DFT results

cubic Mg2AgLa (Fm-3m, cubic) by r2SCAN (remark: doubtful: the cell and its end members may not have kept one structure) → mixing energy relative to Mg3La and Ag3La in the Fm-3m structure 59.88 meV/atom